Calculated properties

r2SCAN gives the (11-20) rhombohedral La4Te3S surface (space group R-3m, No. 166) (10.9-Å-thick slab) a workfunction of 2.58 eV.